Relaxed structures from a DFT study of C at the coincidence interface of Rh(111) with TiN(001)

They can include metastable forms and reference structures, such as a clean host or a free molecule. Learned potentials proposed many of the starting structures, and made any amorphous part.

A periodic cell (CN44Rh96Ti44), relaxed in r2SCAN with the first 38 atoms held:
185
Lattice="-2.6874 9.3093 0 -10.7495 0 0 0.4083 1.3822 21.9983" pbc="T T T"
N -6.881 10.196 18.382
Ti -6.222 1.343 18.542
N -8.317 1.757 18.542
N -1.761 2.547 18.546
Ti -3.831 2.932 18.534
N -5.904 3.469 18.491
Ti -7.936 3.831 18.547
N -10.029 4.297 18.529
N -3.457 5.067 18.523
Ti -5.543 5.539 18.524
N -7.606 6.022 18.494
N -11.761 6.814 18.474
N -5.158 7.612 18.507
Ti -7.256 8.15 18.543
N -9.307 8.539 18.509
Ti -4.852 9.744 18.547
Ti -10.439 2.173 18.62
Ti -1.404 4.754 18.635
Ti -9.648 6.369 18.592
Ti -3.11 7.27 18.577
Ti -11.348 8.917 18.623
N -2.752 9.334 18.558
Rh -2.211 2.111 20.636
Rh -3.568 4.478 20.612
Rh -7.611 6.613 20.608
Rh -4.902 6.829 20.635
Rh -8.946 8.991 20.632
Rh -7.676 2.021 20.659
Rh -6.253 4.283 20.658
Rh -3.489 9.085 20.696
Rh -4.891 2.052 20.825
Rh -9.053 4.38 20.77
Rh -6.227 9.084 20.819
Rh -2.175 6.724 20.885
Rh -10.283 2.064 21.022
Rh -0.878 4.394 21.004
Rh -10.323 6.718 20.964
Rh -11.631 9.037 21.001
Rh -6.664 4.52 0.892
Rh -8.022 6.846 0.939
Rh -8.023 2.206 0.951
Rh -5.319 2.221 0.958
Rh -2.661 2.22 1.022
Rh -9.338 4.544 1.038
Rh -3.994 4.571 0.954
Rh -5.317 6.893 0.967
Rh -9.376 9.175 0.954
Rh -6.665 9.21 0.982
Rh -10.674 2.216 1.146
Rh -1.279 4.535 1.146
Rh -10.672 6.885 1.109
Rh -2.633 6.857 1.097
Rh -12.012 9.209 1.132
Rh -3.993 9.188 1.054
Rh -5.321 3.755 3.131
Rh -6.663 6.074 3.138
Rh -6.65 1.428 3.171
Rh -3.991 1.425 3.166
Rh -1.295 1.425 3.225
Rh -7.98 3.756 3.182
Rh -2.65 3.753 3.211
Rh -9.314 6.088 3.232
Rh -3.994 6.084 3.183
Rh -8.004 8.405 3.176
Rh -5.336 8.409 3.181
Rh -2.621 8.407 3.235
Rh -9.306 1.435 3.26
Rh -10.658 3.763 3.26
Rh -12.011 6.086 3.257
Rh -10.654 8.417 3.259
Rh -5.328 5.28 5.326
Rh -5.327 0.642 5.406
Rh -2.632 0.637 5.358
Rh -10.659 0.652 5.386
Rh -9.287 2.996 5.416
Rh -6.652 2.968 5.404
Rh -3.986 2.963 5.364
Rh -1.26 2.975 5.37
Rh -10.647 5.317 5.446
Rh -7.981 5.304 5.439
Rh -2.613 5.294 5.358
Rh -11.996 7.637 5.418
Rh -6.672 7.622 5.372
Rh -3.963 7.616 5.355
Rh -7.967 0.651 5.462
Rh -9.319 7.63 5.483
Rh -10.638 2.205 7.515
Rh -2.604 2.195 7.493
Rh -3.961 4.526 7.486
Rh -1.262 4.511 7.525
Rh -5.309 6.836 7.474
Rh -2.609 6.829 7.51
Rh -6.651 9.165 7.532
Rh -3.942 9.163 7.492
Rh -5.288 2.174 7.597
Rh -6.639 4.503 7.605
Rh -12.015 9.178 7.581
Rh -7.939 2.204 7.7
Rh -9.3 4.536 7.694
Rh -7.978 6.838 7.698
Rh -10.662 6.866 7.672
Rh -9.302 9.168 7.755
Rh -9.359 1.388 9.744
Rh -3.888 1.383 9.748
Rh -1.192 1.433 9.714
Rh -10.734 3.716 9.732
Rh -5.226 3.72 9.733
Rh -2.605 3.751 9.709
Rh -3.966 6.046 9.665
Rh -5.271 8.328 9.677
Rh -12.079 6.029 9.755
Rh -6.581 6.028 9.796
Rh -2.598 8.355 9.755
Rh -10.733 8.41 9.94
Rh -7.916 8.329 10.041
Rh -6.587 1.392 10.057
Rh -8.001 3.729 10.08
Rh -9.39 6.072 10.073
C -5.087 9.829 10.957
Ti -1.724 2.736 12.029
Ti -3.452 5.074 11.956
Ti -2.637 9.444 12.039
Ti -8.373 1.777 12.115
Ti -5.912 3.479 12.119
Ti -10.072 4.286 12.094
Ti -7.644 5.985 12.115
Ti -11.827 6.847 12.095
Ti -5.133 7.474 12.089
Ti -4.339 0.949 12.216
N -6.312 1.349 12.2
N -7.993 3.872 12.21
N -9.7 6.386 12.195
N -7.292 8.113 12.178
Ti -9.383 8.514 12.163
N -11.417 8.943 12.221
N -10.445 2.199 12.335
N -3.836 3.015 12.33
N -1.394 4.716 12.339
N -5.531 5.529 12.291
N -3.111 7.236 12.291
N -4.858 9.782 12.285
N -4.222 0.907 14.274
Ti -6.314 1.347 14.332
N -8.365 1.755 14.287
Ti -10.442 2.182 14.333
N -1.76 2.598 14.311
Ti -3.815 3.034 14.312
N -5.921 3.443 14.283
Ti -8.003 3.872 14.326
N -10.069 4.292 14.295
Ti -1.39 4.729 14.331
N -3.462 5.129 14.322
Ti -5.543 5.548 14.333
N -7.63 5.979 14.267
Ti -9.708 6.385 14.317
N -11.776 6.826 14.281
Ti -3.104 7.246 14.303
N -5.181 7.659 14.262
Ti -7.261 8.084 14.279
N -9.348 8.517 14.271
Ti -11.427 8.93 14.331
N -2.738 9.362 14.288
Ti -4.807 9.772 14.305
N -6.28 1.331 16.431
Ti -8.358 1.739 16.42
Ti -1.747 2.586 16.445
N -3.826 3.01 16.444
Ti -5.909 3.461 16.394
N -7.985 3.867 16.439
Ti -10.058 4.283 16.445
Ti -3.449 5.111 16.45
N -5.535 5.55 16.445
Ti -7.623 6.01 16.397
N -9.692 6.405 16.441
Ti -11.772 6.825 16.436
Ti -5.165 7.638 16.395
N -7.25 8.092 16.415
Ti -9.334 8.526 16.386
Ti -2.727 9.359 16.435
N -4.802 9.771 16.428
Ti -6.885 10.192 16.353
N -10.427 2.162 16.485
N -1.382 4.695 16.486
N -3.094 7.236 16.459
N -11.408 8.944 16.464

A periodic cell (CN44Rh96Ti44), relaxed in r2SCAN with the first 38 atoms held:
185
Lattice="-2.6874 9.3093 0 -10.7495 0 0 0.4083 1.3822 21.9983" pbc="T T T"
N -6.881 10.196 18.382
Ti -6.222 1.343 18.542
N -8.317 1.757 18.542
N -1.761 2.547 18.546
Ti -3.831 2.932 18.534
N -5.904 3.469 18.491
Ti -7.936 3.831 18.547
N -10.029 4.297 18.529
N -3.457 5.067 18.523
Ti -5.543 5.539 18.524
N -7.606 6.022 18.494
N -11.761 6.814 18.474
N -5.158 7.612 18.507
Ti -7.256 8.15 18.543
N -9.307 8.539 18.509
Ti -4.852 9.744 18.547
Ti -10.439 2.173 18.62
Ti -1.404 4.754 18.635
Ti -9.648 6.369 18.592
Ti -3.11 7.27 18.577
Ti -11.348 8.917 18.623
N -2.752 9.334 18.558
Rh -2.211 2.111 20.636
Rh -3.568 4.478 20.612
Rh -7.611 6.613 20.608
Rh -4.902 6.829 20.635
Rh -8.946 8.991 20.632
Rh -7.676 2.021 20.659
Rh -6.253 4.283 20.658
Rh -3.489 9.085 20.696
Rh -4.891 2.052 20.825
Rh -9.053 4.38 20.77
Rh -6.227 9.084 20.819
Rh -2.175 6.724 20.885
Rh -10.283 2.064 21.022
Rh -0.878 4.394 21.004
Rh -10.323 6.718 20.964
Rh -11.631 9.037 21.001
Rh -8.045 2.219 0.949
Rh -6.685 4.537 0.893
Rh -8.043 6.86 0.935
Rh -5.339 2.232 0.952
Rh -2.682 2.235 1.02
Rh -9.362 4.557 1.036
Rh -4.013 4.586 0.952
Rh -5.336 6.906 0.969
Rh -9.398 9.188 0.951
Rh -6.683 9.221 0.981
Rh -1.3 4.55 1.142
Rh -10.694 6.897 1.108
Rh -2.654 6.876 1.095
Rh -12.034 9.221 1.136
Rh -4.013 9.204 1.051
Rh -10.695 2.228 1.15
Rh -5.356 3.778 3.121
Rh -6.695 6.099 3.136
Rh -6.687 1.447 3.158
Rh -4.023 1.448 3.161
Rh -1.328 1.446 3.225
Rh -8.017 3.782 3.17
Rh -2.683 3.779 3.202
Rh -9.347 6.11 3.229
Rh -4.028 6.107 3.182
Rh -8.036 8.426 3.169
Rh -5.368 8.431 3.179
Rh -2.654 8.43 3.238
Rh -9.344 1.457 3.265
Rh -10.693 3.785 3.263
Rh -12.044 6.111 3.254
Rh -10.689 8.435 3.26
Rh -6.697 2.996 5.349
Rh -4.028 3.009 5.346
Rh -5.367 5.327 5.347
Rh -10.709 0.68 5.395
Rh -5.374 0.663 5.382
Rh -2.679 0.665 5.356
Rh -9.358 3.02 5.436
Rh -1.312 3.005 5.365
Rh -10.699 5.349 5.442
Rh -8.043 5.326 5.422
Rh -2.653 5.331 5.353
Rh -12.043 7.669 5.428
Rh -6.718 7.652 5.369
Rh -4.005 7.653 5.353
Rh -8.01 0.668 5.457
Rh -9.368 7.66 5.483
Rh -10.738 2.24 7.55
Rh -5.313 2.187 7.532
Rh -2.659 2.229 7.487
Rh -3.983 4.579 7.48
Rh -1.316 4.555 7.527
Rh -5.351 6.898 7.496
Rh -2.658 6.871 7.516
Rh -6.711 9.206 7.543
Rh -4.005 9.196 7.506
Rh -8.089 2.192 7.625
Rh -6.701 4.601 7.567
Rh -12.074 9.201 7.616
Rh -9.393 4.596 7.699
Rh -10.723 6.903 7.694
Rh -8.039 6.876 7.685
Rh -9.365 9.159 7.785
C -6.707 2.968 8.782
Rh -3.918 1.443 9.723
Rh -1.308 1.444 9.72
Rh -2.643 3.763 9.696
Rh -4.021 6.102 9.684
Rh -5.337 8.422 9.687
Rh -9.483 1.423 9.813
Rh -10.788 3.753 9.758
Rh -5.23 3.806 9.832
Rh -12.141 6.074 9.762
Rh -6.636 6.126 9.799
Rh -2.705 8.405 9.759
Rh -7.952 8.399 10.03
Rh -6.633 1.414 10.119
Rh -8.057 3.787 10.123
Rh -9.44 6.118 10.104
Rh -10.817 8.476 10.055
Ti -1.752 2.623 11.993
Ti -3.432 5.086 11.981
Ti -5.123 7.568 12.028
Ti -4.139 0.838 12.073
Ti -8.381 1.747 12.139
Ti -10.101 4.268 12.143
Ti -7.605 5.957 12.121
Ti -11.812 6.847 12.092
Ti -2.756 9.446 12.058
N -6.28 1.318 12.221
Ti -5.865 3.434 12.179
N -7.987 3.854 12.235
N -9.685 6.369 12.212
N -7.255 8.081 12.184
Ti -9.334 8.507 12.198
N -11.388 8.913 12.188
N -10.436 2.183 12.327
N -3.807 2.993 12.33
N -1.392 4.7 12.342
N -5.516 5.524 12.315
N -3.089 7.225 12.309
N -4.794 9.776 12.299
Ti -6.272 1.316 14.306
N -8.349 1.735 14.287
Ti -10.436 2.166 14.341
N -1.744 2.58 14.325
Ti -3.794 2.994 14.305
N -5.897 3.426 14.285
Ti -7.989 3.854 14.327
N -10.063 4.279 14.3
Ti -1.389 4.718 14.321
N -3.452 5.116 14.323
Ti -5.518 5.547 14.313
N -7.612 5.969 14.276
Ti -9.694 6.379 14.313
N -11.767 6.817 14.284
Ti -3.094 7.243 14.301
N -5.163 7.656 14.275
Ti -7.235 8.081 14.296
N -9.325 8.504 14.276
Ti -11.414 8.922 14.323
N -2.722 9.352 14.293
Ti -4.783 9.763 14.293
N -6.872 10.192 14.257
N -6.269 1.323 16.422
Ti -8.35 1.732 16.419
N -3.817 3.001 16.444
Ti -5.902 3.448 16.39
N -7.977 3.86 16.441
Ti -10.052 4.277 16.442
N -5.529 5.545 16.443
Ti -7.614 6.001 16.4
N -9.685 6.4 16.441
Ti -11.764 6.819 16.439
Ti -5.16 7.636 16.41
N -7.241 8.088 16.421
Ti -9.322 8.524 16.383
Ti -2.722 9.353 16.441
N -4.795 9.766 16.444
Ti -6.867 10.185 16.369
N -10.419 2.157 16.487
Ti -1.741 2.578 16.452
N -1.377 4.69 16.485
Ti -3.443 5.105 16.452
N -3.087 7.229 16.462
N -11.399 8.937 16.456

A periodic cell (CN44Rh96Ti44), relaxed in r2SCAN with the first 38 atoms held:
185
Lattice="-2.6874 9.3093 0 -10.7495 0 0 0.4083 1.3822 21.9983" pbc="T T T"
N -6.881 10.196 18.382
Ti -6.222 1.343 18.542
N -8.317 1.757 18.542
N -1.761 2.547 18.546
Ti -3.831 2.932 18.534
N -5.904 3.469 18.491
Ti -7.936 3.831 18.547
N -10.029 4.297 18.529
N -3.457 5.067 18.523
Ti -5.543 5.539 18.524
N -7.606 6.022 18.494
N -11.761 6.814 18.474
N -5.158 7.612 18.507
Ti -7.256 8.15 18.543
N -9.307 8.539 18.509
Ti -4.852 9.744 18.547
Ti -10.439 2.173 18.62
Ti -1.404 4.754 18.635
Ti -9.648 6.369 18.592
Ti -3.11 7.27 18.577
Ti -11.348 8.917 18.623
N -2.752 9.334 18.558
Rh -2.211 2.111 20.636
Rh -3.568 4.478 20.612
Rh -7.611 6.613 20.608
Rh -4.902 6.829 20.635
Rh -8.946 8.991 20.632
Rh -7.676 2.021 20.659
Rh -6.253 4.283 20.658
Rh -3.489 9.085 20.696
Rh -4.891 2.052 20.825
Rh -9.053 4.38 20.77
Rh -6.227 9.084 20.819
Rh -2.175 6.724 20.885
Rh -10.283 2.064 21.022
Rh -0.878 4.394 21.004
Rh -10.323 6.718 20.964
Rh -11.631 9.037 21.001
Rh -6.696 4.526 0.893
Rh -8.055 6.85 0.933
Rh -9.41 9.179 0.949
Rh -8.055 2.208 0.952
Rh -5.353 2.222 0.954
Rh -2.694 2.225 1.016
Rh -9.373 4.546 1.038
Rh -4.025 4.577 0.951
Rh -5.349 6.896 0.968
Rh -6.698 9.212 0.982
Rh -4.026 9.196 1.044
Rh -1.31 4.54 1.146
Rh -10.707 6.89 1.114
Rh -2.667 6.867 1.093
Rh -12.047 9.212 1.138
Rh -10.705 2.219 1.151
Rh -5.375 3.763 3.124
Rh -6.713 6.081 3.135
Rh -6.705 1.438 3.168
Rh -4.043 1.438 3.16
Rh -1.347 1.432 3.219
Rh -8.028 3.762 3.175
Rh -2.706 3.764 3.204
Rh -9.363 6.096 3.223
Rh -4.047 6.093 3.18
Rh -8.057 8.416 3.169
Rh -5.387 8.419 3.173
Rh -2.672 8.42 3.234
Rh -9.355 1.443 3.271
Rh -10.707 3.766 3.264
Rh -12.067 6.097 3.254
Rh -10.708 8.429 3.264
Rh -2.7 0.649 5.35
Rh -4.053 2.982 5.349
Rh -5.396 5.308 5.342
Rh -4.036 7.636 5.348
Rh -10.733 0.659 5.388
Rh -5.395 0.659 5.383
Rh -9.382 2.982 5.446
Rh -6.727 2.977 5.405
Rh -1.328 2.978 5.368
Rh -10.722 5.324 5.407
Rh -8.052 5.315 5.414
Rh -2.685 5.317 5.353
Rh -12.072 7.649 5.431
Rh -6.739 7.643 5.358
Rh -8.035 0.655 5.479
Rh -9.383 7.642 5.471
Rh -2.695 2.199 7.496
Rh -4.045 4.547 7.484
Rh -1.403 4.501 7.516
Rh -5.396 6.874 7.489
Rh -2.73 6.871 7.511
Rh -6.743 9.2 7.522
Rh -4.043 9.178 7.506
Rh -10.756 2.174 7.551
Rh -5.388 2.198 7.553
Rh -9.323 4.5 7.636
Rh -6.713 4.525 7.593
Rh -10.737 6.948 7.648
Rh -12.103 9.197 7.62
Rh -8.02 2.206 7.733
Rh -8.029 6.873 7.658
Rh -9.383 9.187 7.797
C -10.757 5.294 8.756
Rh -4.011 1.429 9.688
Rh -1.369 1.413 9.74
Rh -2.739 3.721 9.728
Rh -5.335 3.756 9.716
Rh -4.085 6.07 9.678
Rh -5.389 8.402 9.677
Rh -9.477 1.42 9.781
Rh -6.688 6.056 9.772
Rh -1.515 6.085 9.847
Rh -2.755 8.401 9.759
Rh -10.818 3.659 9.887
Rh -7.981 8.369 10.014
Rh -6.669 1.406 10.085
Rh -8.045 3.727 10.12
Rh -9.486 6.138 10.141
Rh -10.858 8.494 10.085
Ti -1.724 2.645 12.036
Ti -3.416 5.103 11.975
Ti -5.103 7.585 11.993
Ti -4.12 0.84 12.072
Ti -8.367 1.757 12.129
Ti -5.863 3.423 12.105
Ti -11.784 6.852 12.146
Ti -2.739 9.446 12.08
N -6.262 1.331 12.197
N -7.963 3.858 12.228
Ti -10.06 4.264 12.179
Ti -7.583 5.964 12.155
N -9.658 6.38 12.232
N -7.234 8.083 12.18
Ti -9.319 8.533 12.18
N -11.376 8.919 12.196
N -10.415 2.182 12.33
N -3.797 3.01 12.304
N -5.496 5.526 12.302
N -3.073 7.241 12.319
N -4.777 9.784 12.286
N -1.37 4.709 12.366
N -6.862 10.2 14.246
Ti -6.259 1.328 14.299
N -8.334 1.741 14.284
Ti -10.421 2.168 14.349
N -1.734 2.587 14.317
Ti -3.794 3.004 14.291
N -5.884 3.431 14.275
Ti -7.961 3.85 14.324
N -10.046 4.284 14.311
Ti -1.384 4.722 14.332
N -3.441 5.122 14.322
Ti -5.504 5.547 14.301
N -7.595 5.972 14.278
Ti -9.678 6.39 14.325
N -11.754 6.825 14.295
Ti -3.088 7.252 14.306
N -5.153 7.662 14.277
Ti -7.222 8.089 14.293
N -9.311 8.514 14.273
Ti -11.398 8.934 14.328
N -2.712 9.359 14.294
Ti -4.775 9.769 14.293
N -6.263 1.328 16.418
Ti -8.341 1.736 16.419
Ti -1.738 2.581 16.448
N -3.814 3.005 16.438
Ti -5.892 3.45 16.392
N -7.969 3.861 16.439
Ti -10.046 4.277 16.444
N -5.522 5.546 16.44
Ti -7.606 6.005 16.396
N -9.678 6.403 16.445
Ti -11.756 6.823 16.44
Ti -5.155 7.639 16.412
N -7.234 8.091 16.42
Ti -9.315 8.53 16.385
Ti -2.719 9.357 16.439
N -4.791 9.768 16.442
Ti -6.862 10.189 16.363
N -10.413 2.16 16.488
N -1.371 4.692 16.489
Ti -3.441 5.108 16.453
N -3.083 7.232 16.465
N -11.392 8.941 16.457

A periodic cell (CN44Rh96Ti44), relaxed in r2SCAN with the first 38 atoms held:
185
Lattice="-2.6874 9.3093 0 -10.7495 0 0 0.4083 1.3822 21.9983" pbc="T T T"
N -6.881 10.196 18.382
Ti -6.222 1.343 18.542
N -8.317 1.757 18.542
N -1.761 2.547 18.546
Ti -3.831 2.932 18.534
N -5.904 3.469 18.491
Ti -7.936 3.831 18.547
N -10.029 4.297 18.529
N -3.457 5.067 18.523
Ti -5.543 5.539 18.524
N -7.606 6.022 18.494
N -11.761 6.814 18.474
N -5.158 7.612 18.507
Ti -7.256 8.15 18.543
N -9.307 8.539 18.509
Ti -4.852 9.744 18.547
Ti -10.439 2.173 18.62
Ti -1.404 4.754 18.635
Ti -9.648 6.369 18.592
Ti -3.11 7.27 18.577
Ti -11.348 8.917 18.623
N -2.752 9.334 18.558
Rh -2.211 2.111 20.636
Rh -3.568 4.478 20.612
Rh -7.611 6.613 20.608
Rh -4.902 6.829 20.635
Rh -8.946 8.991 20.632
Rh -7.676 2.021 20.659
Rh -6.253 4.283 20.658
Rh -3.489 9.085 20.696
Rh -4.891 2.052 20.825
Rh -9.053 4.38 20.77
Rh -6.227 9.084 20.819
Rh -2.175 6.724 20.885
Rh -10.283 2.064 21.022
Rh -0.878 4.394 21.004
Rh -10.323 6.718 20.964
Rh -11.631 9.037 21.001
Rh -6.676 4.536 0.892
Rh -8.034 6.858 0.937
Rh -9.391 9.186 0.948
Rh -8.035 2.219 0.951
Rh -5.331 2.233 0.951
Rh -2.673 2.234 1.019
Rh -9.352 4.556 1.032
Rh -4.005 4.585 0.955
Rh -5.327 6.905 0.966
Rh -6.675 9.222 0.979
Rh -10.685 2.231 1.143
Rh -1.291 4.55 1.144
Rh -10.685 6.896 1.111
Rh -2.646 6.872 1.097
Rh -12.026 9.222 1.134
Rh -4.004 9.202 1.051
Rh -5.345 3.779 3.125
Rh -6.681 6.093 3.137
Rh -1.309 1.448 3.215
Rh -6.675 1.453 3.158
Rh -4.009 1.451 3.156
Rh -7.998 3.78 3.176
Rh -2.672 3.779 3.204
Rh -9.335 6.105 3.229
Rh -4.016 6.103 3.186
Rh -8.024 8.422 3.161
Rh -5.353 8.428 3.174
Rh -2.64 8.427 3.236
Rh -9.327 1.458 3.264
Rh -10.673 3.784 3.26
Rh -12.032 6.107 3.258
Rh -10.678 8.437 3.257
Rh -5.349 0.67 5.341
Rh -2.655 0.677 5.343
Rh -10.691 0.679 5.382
Rh -9.337 3.013 5.441
Rh -6.691 2.992 5.405
Rh -4.007 2.995 5.353
Rh -1.288 3.006 5.361
Rh -10.679 5.343 5.44
Rh -8.017 5.324 5.429
Rh -5.356 5.32 5.351
Rh -2.64 5.328 5.355
Rh -6.704 7.643 5.355
Rh -3.991 7.645 5.353
Rh -12.025 7.668 5.428
Rh -7.999 0.683 5.457
Rh -9.345 7.649 5.468
Rh -10.701 2.235 7.54
Rh -2.612 2.24 7.482
Rh -3.984 4.564 7.486
Rh -1.295 4.555 7.52
Rh -5.341 6.883 7.503
Rh -2.642 6.866 7.516
Rh -6.63 9.169 7.501
Rh -3.977 9.198 7.493
Rh -5.342 2.265 7.555
Rh -6.683 4.542 7.605
Rh -12.062 9.221 7.609
Rh -8.024 2.26 7.712
Rh -9.344 4.57 7.699
Rh -8.021 6.831 7.683
Rh -10.707 6.885 7.701
Rh -9.425 9.16 7.668
C -5.301 0.613 8.761
Rh -1.273 1.434 9.704
Rh -10.776 3.754 9.748
Rh -2.637 3.787 9.688
Rh -3.996 6.096 9.693
Rh -5.274 8.408 9.704
Rh -2.677 8.42 9.738
Rh -9.419 1.447 9.785
Rh -3.878 1.508 9.829
Rh -5.268 3.828 9.759
Rh -12.117 6.069 9.758
Rh -6.621 6.082 9.788
Rh -6.64 1.466 10.119
Rh -8.038 3.767 10.105
Rh -9.425 6.126 10.105
Rh -10.831 8.445 10.059
Rh -7.905 8.371 10.075
Ti -1.746 2.618 11.975
Ti -3.449 5.069 11.972
Ti -5.123 7.572 12.021
Ti -5.885 3.419 12.098
Ti -10.091 4.268 12.097
Ti -7.607 5.96 12.143
Ti -11.819 6.851 12.096
Ti -2.766 9.438 12.075
Ti -4.135 0.85 12.163
N -6.298 1.328 12.222
Ti -8.402 1.743 12.17
N -7.985 3.853 12.219
N -9.689 6.367 12.209
N -7.263 8.08 12.19
Ti -9.348 8.524 12.198
N -11.397 8.922 12.191
N -10.446 2.182 12.329
N -3.815 3.004 12.332
N -1.394 4.696 12.337
N -5.523 5.522 12.305
N -3.095 7.226 12.311
N -4.797 9.771 12.309
Ti -6.282 1.332 14.307
N -8.357 1.738 14.291
Ti -10.441 2.176 14.344
N -1.749 2.581 14.328
Ti -3.801 3.004 14.303
N -5.904 3.428 14.28
Ti -7.988 3.858 14.319
N -10.065 4.28 14.296
Ti -1.391 4.715 14.308
N -3.455 5.116 14.321
Ti -5.523 5.537 14.304
N -7.616 5.965 14.274
Ti -9.702 6.373 14.309
N -11.771 6.816 14.282
Ti -3.1 7.236 14.301
N -5.167 7.653 14.28
Ti -7.24 8.069 14.304
N -9.331 8.506 14.276
Ti -11.421 8.918 14.327
N -2.725 9.351 14.296
Ti -4.779 9.761 14.308
N -6.877 10.193 14.264
N -6.272 1.325 16.422
Ti -8.352 1.734 16.415
N -3.821 3.004 16.444
Ti -5.903 3.45 16.397
N -7.979 3.86 16.438
Ti -10.056 4.277 16.446
N -5.529 5.542 16.441
Ti -7.617 6.001 16.395
N -9.688 6.399 16.439
Ti -11.764 6.817 16.438
Ti -5.161 7.633 16.412
N -7.243 8.087 16.423
Ti -9.326 8.523 16.385
Ti -2.725 9.353 16.44
N -4.797 9.765 16.448
Ti -6.873 10.184 16.363
N -10.422 2.159 16.488
Ti -1.742 2.581 16.455
N -1.378 4.689 16.483
Ti -3.445 5.104 16.453
N -3.089 7.228 16.463
N -11.401 8.937 16.458
